## triclinic Mn₄MgO₄F₆ in P1
r2SCAN+U results
N_v at room temperature: 1.4e+21 cm^-3
VB1–VB2 splitting in the spin channel of the VBM: 0.04 eV
splitting between the highest spin-up and highest spin-down valence states: 0.02 eV

## monoclinic Eu₂ZnB₂O₆ in C2/m
r²SCAN results
N_v at room temperature: 1.1e+21 cm^-3
VB1–VB2 splitting in the spin channel of the VBM: 0.00 eV